Crystal & Space group & System & Functional & Remark & Energy of substitution [eV] \\
\hline
ZnAl2Te4 & P-42m & gallium substituting for aluminum, substitution level 1/8 & vdW-DF2 & - & 0.67 \\
BaCo2Si2 & I4/mmm & gallium substituting for silicon, substitution level 1/10 & r2SCAN+rVV10 & - & 0.71 \\
TaNbCN & P3m1 & lead substituting for tantalum (next to 6 C), substitution level 1/12 & r2SCAN+rVV10 & - & 8.53 \\
ScZr3Sn2 & P-4m2 & antimony substituting for tin, substitution level 1/8 & PET-OMat-S (machine-learned potential) & - & -0.55 \\
CaNi3Al2 & P6/mmm & barium substituting for calcium, substitution level 1/6 & r²SCAN & - & 1.34 \\
MoAl12 & Im-3 & W substituting for Mo, 1 in 4 & PBEsol & - & 0.51 \\
WMn2 & Fd-3m & Ti substituting for Mn, 1 in 16 & HSE06 & doubtful: the cell isn't fully relaxed & -2.10 \\
YCu3Se3 & R-3 & zinc substituting for copper, substitution level 1/12 & r²SCAN & - & 1.04 \\
CrIrGa2 & Fm-3m & germanium substituting for gallium, substitution level 1/16 & r²SCAN & - & 0.92 \\
InAl3P2Sb2 & Cmm2 & selenium substituting for antimony, substitution level 1/8 & HSE06 & doubtful: it includes the strain energy of another functional's geometry & -0.25 \\
Au2Zn3Sn2 & P6_3/mmc & copper substituting for gold (11-fold site), substitution level 1/12 & r²SCAN & - & 0.40 \\
2H-TaS2 & - & germanium substituting for sulfur, substitution level 1/16 & r2SCAN+rVV10 & - & 3.08 \\
AuCuInSn3 & P3m1 & bismuth substituting for tin (site 4 of 6), substitution level 1/18 & PET-OMat-S (machine-learned potential) & - & 0.30 \\
chalcopyrite MgSiAs2 & - & selenium substituting for silicon, substitution level 1/8 & PBEsol & - & 1.91 \\
Nb6RuAu & Pm-3 & cobalt substituting for ruthenium, substitution level 1/4 & HSE06 & - & 2.01 \\
Ti4InN & P21/m & Pb substituting for In, 1 in 4 & PBEsol & - & 0.52 \\
rock-salt ZrN & Fm-3m & Ce substituting for Zr, 1 in 16 & BEEF-vdW & doubtful: it includes the strain energy of another functional's geometry & 0.72 \\
Hg2Zn5Se7 & Imm2 & copper substituting for mercury, substitution level 1/4 & r²SCAN & - & 0.48 \\
WTi2O6 & C222 & scandium substituting for tungsten, substitution level 1/4 & HSE06 & doubtful: it includes the strain energy of another functional's geometry & -6.96 \\
In3P2Sb & Cm & cadmium substituting for indium (site 6 of 6), substitution level 1/18 & PBEsol & doubtful & 0.43 \\
stishovite (SiO2) & P42/mnm & Cd substituting for Si, 1 in 16 & r2SCAN+SOC & doubtful: it includes the strain energy of another functional's geometry & 10.89 \\
MgRh3In2 & P-3m1 & lead substituting for indium, substitution level 1/12 & BLYP & doubtful: it includes the strain energy of another functional's geometry & 0.88 \\
CaB2N3H13 & P2_1/c & carbon substituting for nitrogen (site 3 of 3), substitution level 1/12 & PBEsol+D3(BJ) & doubtful: it includes the strain energy of another functional's geometry & 3.59 \\
Ba2CuO3 & Immm & scandium substituting for copper, substitution level 1/5 & LDA & doubtful: it includes the strain energy of another functional's geometry & -4.44 \\